Formula  Symmetry  Case  Theory  Remark  Result
Mo$_{3}$Al intermetallic  Pm$\bar{3}$n, no. 223  Ag substitutional on Al (Ag$_{\mathrm{Al}}$)  optB86b-vdW on r2SCAN geometries  not checked against measurements  heat of solution of silver (references: bulk Ag and bulk Al) 2.35 eV
gallium monoarsenide (GaAs)  -  N–Sn complex (N$_{\mathrm{As}}$–Sn$_{\mathrm{Ga}}$), defect charge of -1  r2SCAN meta-GGA  -  ⟨q$_{Bader}$⟩ over 3 Ga atoms at 2.5 Å from the defect centre 0.92 e; ⟨q$_{Bader}$⟩ over 3 As atoms at 3.6 Å from the defect centre -0.71 e; ⟨q$_{Bader}$⟩ over 5 As atoms at 3.9 Å from the defect centre -0.68 e; ⟨q$_{Bader}$⟩ over 3 As atoms at 4.6 Å from the defect centre -0.67 e; ⟨q$_{Bader}$⟩ over 2 Ga atoms at 5.6 Å from the defect centre 0.66 e
protolysis of CpIn by CH$_{3}$CH$_{2}$OH in the gas phase, giving In(CH$_{3}$CH$_{2}$O) and cyclopentadiene  -  -  PW6B95-D3(BJ)//ωB97X-D3(BJ)  -  molar reaction enthalpy Δ$_{r}$H at T = 298 K 76.6 kJ mol⁻¹
amorphous phase of In-Ga-Zn-O with 2:3:1 cation stoichiometry  -  O atom (of a hydroxyl; neighbours Ga at 1.89 Å (which has 4 O), In at 2.14 Å (4 O); H at 0.990 Å; 0.99 Å from the defect) at an O vacancy holding two H (charge +2; as one H on metal and a hydroxyl; the missing O was bonded to 1 In and 2 Ga; nearest metals Ga at 1.8 Å, In at 2.2 Å, Ga at 2.5 Å, Ga at 3.4 Å and Ga at 3.8 Å)  LAK ΔSCF on r2SCAN geometries  a learned potential made the glass; without the cell's charged background, about 0.2 eV higher per unit of positive charge  ΔBE(O 1s) relative to the O mean in the defect-free film 1.53 eV
amorphous phase of In-Ga-Zn-O with 3:1:2 cation stoichiometry  -  In atom (bonded to 5 O; 3.62 Å from the defect) at an O vacancy (charge +2; the missing O was bonded to 2 In and 1 Zn; nearest metals Zn at 2.2 Å, In at 2.3 Å, In at 2.4 Å, Zn at 2.7 Å and In at 3.0 Å)  HSE06 on r2SCAN geometries  such values missed their lab check, which had only other elements; a learned potential made the glass; includes a lasting rearrangement of the glass  ¹¹⁵In NMR quadrupolar coupling parameter C_Q -119 MHz
($\bar{1}$11)-oriented monoclinic ZrO$_{2}$ after surface hydroxylation (4.5 × 10¹⁴ OH/cm² in bridging sites)  -  C atom (bonded to H, O and C, and to O of the surface) of intact adsorbed MeCHO, areal coverage of 0.75 per square nanometer  PBEsol ΔSCF on r2SCAN+rVV10 geometries  its lab check passed, but had no case like this; a bond of the surface opens  C 1s core-level binding energy (CLBE, from the surface's pre-adsorption vacuum level, aligned to one measured peak) 292.44 eV
1T-hafnium(IV) sulfide  P$\bar{3}$m1, no. 164  Cu substitutional on Hf (Cu$_{\mathrm{Hf}}$)  r2SCAN+rVV10 with HSE06 band edges  a lower state may be missing; this method missed its lab check  lowest stable defect charge state -3 e
amorphous In2O3  -  O atom (bonded to 3 In; 3.59 Å from the defect) at an O vacancy holding one H (charge +1; as H on metal; the missing O was bonded to 4 In; nearest metals In at 2.2 Å, In at 2.3 Å, In at 2.3 Å, In at 2.6 Å and In at 3.9 Å)  HSE06 on r2SCAN geometries  such values missed their lab check; a learned potential made the glass  ¹⁷O quadrupole coupling constant (C_Q) 4.18 MHz
elemental iron (Fe)  Im$\bar{3}$m, no. 229  (100) cleavage through a layer of substitutional Sn on Fe sites, 3.22 Sn atoms/nm² (1 per 4 primitive surface cells), charge-neutral supercell, cleaved between atomic layers 1.39 Å apart  GGA-PBEsol  -  rigid decohesion energy at an opening of 2.2 Å 4.513 J m⁻²; unrelaxed cleavage energy at full separation 5.140 J m⁻²
4H-SiC(0001), with one H on each top Si atom  -  recoil ejection of SiH from the surface, kick along the outward normal to the group SiH as a whole, which has 3 Si-C bonds to the surface and whose Si lies 1.49 Å below the highest atom, 0.98 nm² cell at 0 K  RPBE on r2SCAN geometries  not checked against measurements  energy required to fully detach neutral SiH without re-optimisation of either fragment 9.41 eV
germanium (Ge)  -  substitutional Ta atom (Ta$_{\mathrm{Ge}}$)  r2SCAN meta-GGA  -  Bader charge on Ta for defect charge state q = 0 1.09 e
fluorinated monoclinic HfO2(-111), with 18.3 F per nm²  -  reaction Hf* + 4 F* + 4 SiBr4(g) → Hf vacancy + HfBr4(g) + 4 SiFBr3(g) at a top Hf atom (originally bonded to 6 F; already out on the surface, 6.3 Å from its lattice site), in a rebuilt form of the surface, 1.31 nm² cell  ωB97M-V//r2SCAN+rVV10  r2SCAN+rVV10 missed its lab check on which materials etch; the surface has many rebuilt forms, and lower ones may exist; the surface is metastable, as it has a lower form  energy change of the overall reaction per etched atom 1.22 eV
Ni(tmeda)Cl$_{2}$* + AlI$_{3}$* → Ni(tmeda)Cl* + AlClI$_{3}$* on Ni$_{2}$Al$_{3}$(10$\bar{1}$1) (Al-terminated)  -  tmeda: tetramethylethylenediamine  rev-vdW-DF2  this method puts whole depositions too far uphill; an adsorbate has partly split  reaction energy relative to isolated adsorbed species, without coadsorbate interactions -0.08 eV
hydroxyl-terminated hexagonal La$_{2}$O$_{3}$(0001) with a surface OH density of 10.0 nm⁻²  -  Cl atom (bonded to La of the surface; accepting 4 H bonds from O) of reacted SiCl4 (split into Cl3Si (on O) and Cl (on La)), areal coverage of 0.83 per square nanometer  r2SCAN ΔSCF on r2SCAN+rVV10 geometries  its lab check passed, but had no case like this; one of several forms of this termination; the surface is metastable, as it has a lower form; other products may be lower; a little less sure, as it converged slowly  Cl 2p3/2 core-level binding energy (CLBE, from the surface's pre-adsorption vacuum level, aligned to one measured peak) 201.06 eV
a-GeO$_{2}$  -  one triplet O2 molecule, at one cell's bottleneck, in a ring of 7 Ge and 7 O atoms, centred 2.24 Å from the nearest atom of the undisturbed glass, closest contact O to O 2.53 Å, at the transition state  r2SCAN+rVV10  a learned potential made the glass; the search can miss sites where the gas takes an electron or reacts  highest harmonic frequency of the guest (host atoms fixed) 1610 cm^-1; 2nd highest harmonic vibrational wavenumber of the guest in the rigid glass 230 cm^-1; 3rd highest harmonic vibrational wavenumber of the guest in the rigid glass 220 cm^-1; rigid-host harmonic frequency ω of guest mode 4 (in descending order of frequency) 180 cm^-1; rigid-host harmonic frequency ω of guest mode 5 (in descending order of frequency) 70 cm^-1
red copper oxide (Cu$_{2}$O)  Pn$\bar{3}$m, no. 224  Zn–Zn complex (Zn$_{\mathrm{Cu}}$–Zn$_{\mathrm{Cu}}$), minimum-energy configuration at every charge state  r2SCAN meta-GGA  the pair may not be bound; not checked against measurements  min eig(P$_{ij}$), elastic dipole tensor, q = +2, E$_{F}$ − E$_{VBM}$ = 0 (positive for expansion) 0.8 eV; intermediate principal double-force moment of the defect (elastic dipole, positive = expansive), charge +2, Fermi level at the top of the valence band 1.8 eV; highest principal component of the elastic dipole tensor, P$_{max}$ (charge state +2, Fermi level at the valence band maximum, positive for expansion of the host) 2.0 eV
OH-covered monoclinic HfO$_{2}$($\bar{1}$11) (2.3 terminal OH nm⁻², 2.3 bridging OH nm⁻²)  -  band of the O-H stretch of OH bonded to Hf (one mode per cell) at the reacting site before the step OH* + MeSO3H → O3SMe* + H2O, 1.3 nm² supercell  GGA-PBEsol  such values missed their lab check in r2SCAN+rVV10  harmonic vibrational frequency 3704 cm^-1
TiSi2  Fddd  interstitial P, another low site, P takes a site of Si and pushes that atom out, P next to 5 Ti and 8 Si, host Si displaced off the lattice sites, 0.04 Å from the nearest ideal Si site  r2SCAN meta-GGA  rough, from a coarse k-mesh  relaxation volume ΔV$_{rel}$ 16.2 Å3
amorphous Ga-Zn oxide (Ga:Zn = 1:1)  -  O atom (bonded to 2 Ga and 1 Zn; 3.14 Å from the defect) at an O vacancy holding one H (charge -1; as H on metal; the missing O was bonded to 2 Ga and 1 Zn; nearest metals Ga at 1.2 Å, Ga at 1.8 Å, Zn at 2.1 Å, Ga at 3.4 Å and Ga at 3.7 Å)  HSE06 on r2SCAN geometries  such values missed their lab check; a learned potential made the glass; metals trap two of the electrons  ¹⁷O quadrupole coupling constant (C_Q) 6.33 MHz
amorphous oxide of In and Zn in the atomic ratio 1:3  -  Zn atom (bonded to 3 O and 1 H; to 4 O without the defect; 1.68 Å from the defect) at interstitial H (charge -1; as H on metal; nearest metals Zn at 1.6 Å, Zn at 1.7 Å, Zn at 2.7 Å, In at 2.9 Å and Zn at 3.2 Å)  LAK on r2SCAN geometries  such values missed their lab check; a learned potential made the glass; usually not the lowest form at this charge; includes a lasting rearrangement of the glass  ⁶⁷Zn quadrupole coupling constant (C_Q) 51.7 MHz
tantalum disilicide (TaSi$_{2}$)  P6$_{2}$22, no. 180  substrate-free layer, 0.22 nm thick, parallel to the (0001) plane, 1 monolayer, 300 K, transport along [10$\bar{1}$0]  RPBE on rescaled r2SCAN geometries  not checked against measurements; the relaxation wasn't fully converged  G$_{ball}$/W (ΔE$_{F}$ = -0.2 eV) 5.67 G₀/nm; G$_{ball}$/W (ΔE$_{F}$ = -0.1 eV) 5.98 G₀/nm; G$_{ball}$/W (ΔE$_{F}$ = +0.1 eV) 5.10 G₀/nm; G$_{ball}$/W (ΔE$_{F}$ = +0.2 eV) 4.36 G₀/nm
restructured low-cristobalite SiO$_{2}$(101) carrying NH$_{2}$, after uptake of 4.9 HF nm⁻²  -  removal of one surface atom as SiF4(g), surface unit cell of 1.63 nm²  RPBE//r2SCAN+rVV10  not checked against measurements; an upper bound; the surface is metastable, as it has a lower form  energy required for removal at the least strongly held site found, any ligands being taken from the surface 4.10 eV
Fe_N defect in a freestanding h-BN monolayer  -  -  rev-vdW-DF2  the conduction band edge is a weakly bound state; such values missed their lab check  donor ionization energy (0/+) 3.76 eV; (−/0) level's depth below the conduction band minimum 0.50 eV
carbon (C)  Fd$\bar{3}$m, no. 227  H_i at the 30° Shockley partial, Burgers vector 1/6⟨112⟩, line along ⟨110⟩, glide plane (111), core structure: glide set, with its core atoms paired along the line, one defect per 10.1 Å of line  HSE06 on r2SCAN geometries  the same calculation in r2SCAN missed its lab check in Si; the core shifts or is rebuilt, so it depends on the defects' spacing  E$_{b}$ to the dislocation (q = 0, E$_{b}$ > 0 attractive) 3.10 eV; E$_{b}$ to the dislocation (q = +1, E$_{b}$ > 0 attractive) 2.33 eV; E$_{b}$ to the dislocation (q = -1, E$_{b}$ > 0 attractive) 3.89 eV
magnesium-doped Hf$_{0.5}$Zr$_{0.5}$O$_{2}$ in the polar Pca2_1 phase, Mg on 6.25% of cation sites with compensating V_O on 3.12% of O sites  -  biaxially strained (0%) (001) film, single Hf$_{15}$Zr$_{15}$Mg$_{2}$O$_{62}$ SQS, coherent polarization reversal by exchange of the polar and nonpolar spacer layers  r2SCAN meta-GGA  the same calculation in r2SCAN+rVV10 missed its lab check; real films switch at far lower fields  forward-switching intrinsic E$_{c}$, from the steepest gradient of the energy–polarization path 9.1 MV/cm; theoretical intrinsic coercivity from the steepest slope of the polarization-reversal path, backward 3.9 MV/cm
reaction Al(CH3CH(CH2)CH3)(acac)* → Al(acac)* + CH3CH(CH2)CH3* on Al/Cu-terminated η2-CuAl(001) (axes b < c < a)  -  acac: acetylacetonate  RPBE//rev-vdW-DF2  the barrier may be too low, as DFT didn't follow the whole path; a much lower path may exist  forward activation barrier from the adsorbed reactant 1.48 eV
a-GeS$_{2}$  -  reaction Ge-S + NH3 → Ge-NH2 + H-S of one molecule with one Ge-S bond, via the lowest-energy TS located among the bonds studied  r2SCAN+rVV10  barely checked against measurements; a learned potential made the glass; probably about 0.2 eV too low, to judge by coupled cluster on molecules; the attacked bond doesn't fully break  reaction barrier measured from the molecule's most stable state beside the bond 1.67 eV
polar orthorhombic (Pca21) Hf0.5Zr0.5O2 with Cr on 12.5% of the cation sites and compensating vacancies on 3.12% of the O sites  -  stress-free, one quasi-random Hf14Zr14Cr4O62 cell  r2SCAN+rVV10  -  average effective coordination number of Cr 5.3
osmium (Os)  P6$_{3}$/mmc, no. 194  N interstitial migration, highest saddle point along the three-dimensional migration path, N with 3 Os in its first coordination shell  r2SCAN meta-GGA  -  QTAIM atomic charge q(N) -1.01 e; Bader atomic volume of nitrogen 7.0 Å3
Y-doped tetragonal (P42/nmc) HfO$_{2}$ with Y on 6.25% of cation sites and compensating vacancies on 1.56% of O sites  -  in-plane cell vectors of the polar phase's (111) plane scaled by -1% biaxial strain, own orientation of lowest energy, one special quasi-random Hf$_{30}$Y$_{2}$O$_{63}$ cell  GGA-PBEsol  the same calculation in r2SCAN+rVV10 missed its lab check; the tetragonal cell is distorted, and is tetragonal only on average  total energy difference with respect to the Pca2_1 ferroelectric film 30.6 meV per formula unit
zinc blende ZnO co-doped with 4.17% Na and 4.17% In on the cation sites  -  zero stress, one Zn$_{44}$Na$_{2}$In$_{2}$O$_{48}$ special quasirandom structure (SQS)  DFT-LDA  not checked against measurements  unit-cell edge length a 4.525 Å
single Cl atom on free-standing monolayer h-BN with a four-atom hole (one N and its three neighbours) whose 6 edge atoms are each terminated by one H  -  -  RPBE-D3(0) on r2SCAN+rVV10 geometries  r2SCAN+rVV10 missed the one such barrier measured; the atom probably desorbs more easily than it passes; partly strain, at r2SCAN+rVV10's lattice constant  E$_{a}$ for sheet penetration from the landing site 1.25 eV